Compound; Symmetry; Theory; Remark; ΔE_mix vs. R3m NbO2 and R3m NbS2 [meV atom⁻¹]
Nb2 O3 S1; Pm, No. 6; TM; doubtful: it includes the strain energy of another functional's geometry; 23.61